We ran r2SCAN+SOC on the (010) surface of Pt7Cu4 [P-1] (9.2 Å film) (remark: doubtful: it includes the strain energy of another functional's geometry) and found that its surface energy is 2.00 J/m2.
When the Cu4Si (110) surface [#87] (11.9 Å thick film) is calculated with LDA, the work function φ is 4.22 eV.